Simulation summary

rocksalt hafnium(III) nitride, uniaxially strained by +2.4% along [111] by HISS+SOC -> average DOS within approximately ±0.2 eV of the Fermi level 0.243 states/eV per atom, mean Fermi speed 12.86 10⁵ m/s, E$_{strained}$ − E$_{unstrained}$ 6.614 meV/atom, uniaxial stress σ (positive in tension) 7.990 GPa
Co$_3$N (tricobalt nitride) in P6$_3$22 by r²SCAN+rVV10 -> average DOS within approximately ±0.2 eV of the Fermi level 0.925 states/eV per atom, near-E$_F$ spin polarization -66.66 %, largest on-site spin moment 1.295 Bohr magnetons
rocksalt columbium carbide in Fm$\bar{3}$m, (110) in-plane biaxial strain of +1% by DFT-HSE06 -> average DOS within approximately ±0.2 eV of the Fermi level 0.298 states/eV per atom, mean Fermi speed 9.886 10⁵ m/s, E$_{strained}$ − E$_{unstrained}$ 4.123 meV/atom, average in-plane normal stress (+ tensile, − compressive) 6.247 GPa
Ni-Ag-Cu compound NiAgCu$_3$ in Imm2, (001) in-plane biaxial strain of +1.5% by r²SCAN+rVV10 -> average DOS within approximately ±0.2 eV of the Fermi level 0.414 states/eV per atom
Zr4GeSn3 in P-43m by PBEsol+SOC -> average DOS within approximately ±0.2 eV of the Fermi level 0.494 states/eV per atom
Al-Sc-Zn compound Al$_2$ScZn in F$\bar{4}$3m by WC -> average DOS within approximately ±0.2 eV of the Fermi level 0.696 states/eV per atom
WTi3C4 in Pmm2 by HISS -> average DOS within approximately ±0.2 eV of the Fermi level 0.500 states/eV per atom
Y$_2$NO in R$\bar{3}$m, cell parameters taken from Sc$_2$NO by MS2 -> average DOS within approximately ±0.2 eV of the Fermi level 0.188 states/eV per atom, mean Fermi speed 9.933 10⁵ m/s
HfFeGa5 in P4/mmm, -3.6% uniaxial strain along [100] by MS-B86bl -> average DOS within approximately ±0.2 eV of the Fermi level 0.327 states/eV per atom, E$_{strained}$ − E$_{unstrained}$ 9.343 meV/atom, uniaxial stress σ (positive in tension) -6.911 GPa
Fe-Ga-Al compound Fe$_3$GaAl$_2$ in P4/mmm by HSE03 (remark: doubtful: it relaxed to a cell whose proportions differ from the given one's by over 8%) -> average DOS within approximately ±0.2 eV of the Fermi level 0.299 states/eV per atom, near-E$_F$ spin polarization -32.80 %, largest on-site spin moment 2.878 Bohr magnetons
TaMo$_2$CN$_2$ in Cm by r²SCAN+SOC -> average DOS within approximately ±0.2 eV of the Fermi level 0.287 states/eV per atom
lanthanum indium silicide (LaInSi$_2$) in P$\bar{3}$m1 by DFT-HSE06 -> average DOS within approximately ±0.2 eV of the Fermi level 0.215 states/eV per atom
ZnSbAs in P3m1, on the lattice of HgSbAs by DFT-PBEsol -> average DOS within approximately ±0.2 eV of the Fermi level 0.393 states/eV per atom, mean Fermi speed 8.187 10⁵ m/s
yttrium tantalum nitride (Y$_3$TaN$_4$) in Cmmm by optB88-vdW -> average DOS within approximately ±0.2 eV of the Fermi level 0.226 states/eV per atom
Zn3Ag3Al2 in P-62m by DFT-r2SCAN -> average DOS within approximately ±0.2 eV of the Fermi level 0.314 states/eV per atom
BaMg2AgAu in I4mm by DFT-PBEsol -> average DOS within approximately ±0.2 eV of the Fermi level 0.501 states/eV per atom, modulus of rigidity (Hill average) 17.02 GPa, polycrystalline Young's modulus (Hill) 45.47 GPa, elastic stiffness c11 60.95 GPa, elastic stiffness c12 35.85 GPa, elastic stiffness c13 38.54 GPa
molybdenum iron silicide (MoFe$_3$Si$_2$) in P4/mmm, uniaxially strained by -0.8% along [001] by DFT-HSE06 -> average DOS within approximately ±0.2 eV of the Fermi level 0.266 states/eV per atom, E$_{strained}$ − E$_{unstrained}$ 0.950 meV/atom, uniaxial stress σ (positive in tension) -3.497 GPa
Ti-Nb-Ga-Al compound TiNbGaAl in Pmmm by TPSS -> average DOS within approximately ±0.2 eV of the Fermi level 0.561 states/eV per atom, mean Fermi speed 4.765 10⁵ m/s
WVCSi in Pmm2 by DFT-HSE06 -> average DOS within approximately ±0.2 eV of the Fermi level 0.346 states/eV per atom, mean Fermi speed 3.820 10⁵ m/s
Ir-Pd-Al compound IrPdAl$_4$ in C2/m by MS0 -> average DOS within approximately ±0.2 eV of the Fermi level 0.226 states/eV per atom
Sc$_4$B$_2$SbTe in P$\bar{6}$m2 by vdW-DF2 -> average DOS within approximately ±0.2 eV of the Fermi level 1.030 states/eV per atom
titanium tantalum silver carbide (TiTaAgC) in R3m by DFT-HSE06 -> average DOS within approximately ±0.2 eV of the Fermi level 0.231 states/eV per atom, mean Fermi speed 3.638 10⁵ m/s
InB$_3$Sb$_2$As$_2$ in Amm2, (001) in-plane biaxial strain of -1.5% by DFT-PBEsol -> average DOS within approximately ±0.2 eV of the Fermi level 0.199 states/eV per atom, E$_{strained}$ − E$_{unstrained}$ 4.115 meV/atom, average in-plane normal stress (+ tensile, − compressive) -2.272 GPa
Mo-Ni compound MoNi in Pmma by WC -> average DOS within approximately ±0.2 eV of the Fermi level 0.908 states/eV per atom, mean Fermi speed 3.194 10⁵ m/s
Ni-Cu-Sn compound NiCuSn$_4$ in P4/mmm by DFT (LDA) -> average DOS within approximately ±0.2 eV of the Fermi level 0.349 states/eV per atom
Cd-Rh-Pd-Zn compound CdRhPdZn in F$\bar{4}$3m, cell parameters taken from MgRhPdZn by DFT-r2SCAN -> average DOS within approximately ±0.2 eV of the Fermi level 0.193 states/eV per atom, mean Fermi speed 8.948 10⁵ m/s
YAl$_2$ (yttrium dialuminide) in P6/mmm by TPSS -> average DOS within approximately ±0.2 eV of the Fermi level 0.406 states/eV per atom, mean Fermi speed 5.831 10⁵ m/s
ZrSb$_2$ (zirconium diantimonide) in I4/mcm by DFT-r2SCAN -> average DOS within approximately ±0.2 eV of the Fermi level 0.184 states/eV per atom
WNb in P21/m by DFT-r2SCAN -> average DOS within approximately ±0.2 eV of the Fermi level 0.682 states/eV per atom, mean Fermi speed 6.027 10⁵ m/s, intraband plasma frequency ω$_p$ (isotropic average) 7.591 eV, (ρλ)_avg over directions 7.260 10⁻¹⁶ Ω m²
tantalum silicide (TaSi) in Immm by DFT-HSE06 -> average DOS within approximately ±0.2 eV of the Fermi level 0.135 states/eV per atom
barium titanium arsenide (BaTiAs$_2$) in P6$_3$/mmc, +3.6% biaxial strain parallel to (0001), zero out-of-plane strain by DFT-HSE06 -> average DOS within approximately ±0.2 eV of the Fermi level 0.159 states/eV per atom, E$_{strained}$ − E$_{unstrained}$ 26.27 meV/atom, average in-plane normal stress (+ tensile, − compressive) 4.433 GPa
WRuRhPt in Pmmm by DFT-r2SCAN -> average DOS within approximately ±0.2 eV of the Fermi level 0.755 states/eV per atom, mean Fermi speed 3.960 10⁵ m/s, intraband plasma frequency ω$_p$ (isotropic average) 5.379 eV, (ρλ)_avg over directions 8.530 10⁻¹⁶ Ω m²